DFT results

defect chalcopyrite cadmium thiogallate (I-4) by DFT (PBEsol) -> enthalpy of formation -0.7 eV atom⁻¹
ordered Mg0.5Cd0.5S (P3m1) by DFT (LDA) -> calculated minimum direct band gap 1.873 eV
Mn3Co6Zn2Sb (P-3m1) by DFT (PBEsol) (remark: doubtful: the average over energy may be far from the value at the Fermi level itself, and can even change the other way) -> electron spin polarization in an energy window around EF 40.34 %
Ge3ZrSn2O9 (P-3m1) by SevenNet-l3i5 (machine-learned potential) -> enthalpy of formation -1.4 eV atom⁻¹
AgCo (P4mm) by DFT (PBEsol) -> enthalpy of formation 0.3 eV atom⁻¹
MoTeSe (R3m), +2% equibiaxial strain in (0001) by GW (G0W0 from PBE) -> calculated band gap 0.8 eV
AlInPSb (R3m) by DFT (LDA) -> average volume per atom 26 Å³/atom
CoCr3S4Br4, nanosheet, uniaxial strain εxx = +2.4%, x ∥ shortest lattice vector by DFT (PBE) -> maximum atom-resolved spin moment 2.869 Bohr magnetons, strain energy per atom 4.707 meV per atom, in-plane uniaxial stress (+ tensile, − compressive) 2.239 N/m